{"compound": "Ir(111), with a quarter layer of O in fcc hollows (2×2)", "system": "N atom (bonded to 2 C and Hf; N-C 1.45 Å, N-Hf 2.09 Å) of intact adsorbed HfCp(NMe2)3, coverage 0.98 per nm²", "method": "r2SCAN ΔSCF on r2SCAN+rVV10 geometries", "remark": "not checked against measurements", "initial-state part of the N 1s shift (relative to N bonded to 2 C and Hf in gaseous HfCp(NMe2)3, a mean over 3 such atoms, after adding the adsorbate-free surface's work function) [eV]": 1.58}
{"compound": "Cu2O(111) (clean surface)", "system": "N atom (bonded to O of the surface) of reacted NF3 (split into NO (with O from the slab, with no bond to the surface) and 3 × F (on Cu)), surface concentration Γ = 0.81 nm⁻²", "method": "r2SCAN ΔSCF on r2SCAN+rVV10 geometries", "remark": "not checked against measurements; another termination may be more stable; the surface is metastable, as it has a lower form; includes a rearrangement of the slab; other products may be lower; functionals disagree widely", "initial-state part of the N 1s shift (relative to N bonded to 3 F in gaseous NF3) [eV]": -1.07}
{"compound": "pseudomorphic Al0.25Ga0.75N on GaN(0001)", "system": "N atom (bonded to 1 Al at 1.90 Å and 3 Ga at 1.95 to 2.00 Å; 3.1 Å from the defect's centre; 6.1 Å into the Al0.25Ga0.75N from the interface at the Ga face (0001) of GaN) at an N vacancy (charge 0; spin moment 1 μB; 6.1 Å into the Al0.25Ga0.75N from the interface at the Ga face (0001) of GaN) in a stack", "method": "PBEsol ΔSCF on HSE06 geometries", "remark": "atoms' shifts narrowly missed their lab check; one small model of the interface; the alloy is an ordered stand-in; includes this model's interface dipole", "initial-state part of the N 1s shift (relative to the mean line inside the GaN without the defect) [eV]": -0.09, "final-state (screening) part of the N 1s shift (relative to the mean line inside the GaN without the defect) [eV]": -0.03}
{"compound": "slab of GaN with Si3N4-covered polar faces", "system": "N atom (bonded to 4 Ga at 1.94 to 1.99 Å; 3.1 Å from the defect's centre; 6.0 Å into the GaN from the interface at the N face (000-1) of GaN) at an N vacancy (charge 0; spin moment 1 μB; 6.0 Å into the GaN from the interface at the N face (000-1) of GaN) in a stack", "method": "PBEsol ΔSCF on HSE06 geometries", "remark": "atoms' shifts narrowly missed their lab check; one small model of the interface", "initial-state part of the N 1s shift (relative to the mean line inside the GaN without the defect) [eV]": 0.10, "final-state (screening) part of the N 1s shift (relative to the mean line inside the GaN without the defect) [eV]": -0.11}
{"compound": "clean c-TaN(100) with a distorted structure", "system": "N atom (bonded to 2 C and Ta; one of 3 alike) of intact adsorbed Ta(NMe2)5, surface concentration Γ = 0.65 nm⁻²", "method": "r2SCAN ΔSCF on r2SCAN+rVV10 geometries", "remark": "not checked against measurements; the thin slab distorts; the surface is metastable, as it has a lower form; partly dissociated, with a bond stretched by over 18%; the slab is probably too thin, so it may be 0.4 eV off", "initial-state part of the N 1s shift (relative to N bonded to 2 C and Ta in gaseous Ta(NMe2)5, a mean over 5 such atoms, after adding the adsorbate-free surface's work function) [eV]": 0.73}
{"compound": "clean Cu(111) surface", "system": "N atom (in a molecule with no bond to the surface; bonded to H and 2 C) of intact adsorbed pyrrole, surface concentration Γ = 1.14 nm⁻²", "method": "r2SCAN ΔSCF on r2SCAN+rVV10 geometries", "remark": "not checked against measurements", "initial-state part of the N 1s shift (relative to N bonded to H and 2 C in gaseous pyrrole, after adding the adsorbate-free surface's work function) [eV]": 1.80}
{"compound": "TiN(111), with a full layer of NH in the places of the next N", "system": "N atom (in F2HN, which has no bond to the surface; bonded to H and 2 F; donating an H bond to N) of reacted NF3 (split into F2HN (with H from the slab, with no bond to the surface) and F (on Ti)), coverage 1.08 per nm²", "method": "r2SCAN ΔSCF on r2SCAN+rVV10 geometries", "remark": "not checked against measurements; an idealized termination; other products may be lower", "initial-state part of the N 1s shift (relative to N bonded to 3 F in gaseous NF3, after adding the adsorbate-free surface's work function) [eV]": -5.01}
{"compound": "O-precovered Ru(0001) (0.25 ML, hcp sites, 2×2)", "system": "N atom (bonded to 2 C and Zr; one of 2 alike) of intact adsorbed ZrCp(NMe2)3, surface concentration Γ = 0.99 nm⁻²", "method": "r2SCAN ΔSCF on r2SCAN+rVV10 geometries", "remark": "not checked against measurements", "initial-state part of the N 1s shift (relative to N bonded to 2 C and Zr in gaseous ZrCp(NMe2)3, a mean over 3 such atoms, after adding the adsorbate-free surface's work function) [eV]": 1.53}
{"compound": "(100)-oriented Si0.5Ge0.5 with a bare surface (tilted dimers, p(2×2) superstructure)", "system": "N atom (bonded to 2 H and N) of intact adsorbed N2H4, surface concentration Γ = 0.82 nm⁻²", "method": "r2SCAN ΔSCF on r2SCAN+rVV10 geometries", "remark": "not checked against measurements; one random arrangement of the alloy", "initial-state part of the N 1s shift (relative to N bonded to 2 H and N in gaseous N2H4) [eV]": 2.12}
{"compound": "clean (-111) face of HfO2 in the monoclinic phase", "system": "N atom (bonded to N and C, and to Hf of the surface) of intact adsorbed benzotriazole, surface concentration Γ = 0.76 nm⁻²", "method": "r2SCAN ΔSCF on r2SCAN+rVV10 geometries", "remark": "not checked against measurements; at best metastable, as a reacted form is lower", "initial-state part of the N 1s shift (relative to N bonded to N and C in gaseous benzotriazole) [eV]": 2.44}